We ran HSE06-D3(BJ)//r²SCAN+rVV10 on the reaction O-H* + SiH2(NEt2)2 → O-SiH2(NEt2)* + HNEt2 (first ligand exchange) on amorphous SiO2 with a surface OH concentration of 4.1 per nm² (A = 1.45 nm² per surface cell) (remark: r2SCAN+rVV10 missed its lab check on barriers; a higher saddle may lie on the way; one patch of a glass that a learned potential made) and found that its E_act, greatest rise from an energy minimum to a first-order saddle point is 0.27 eV.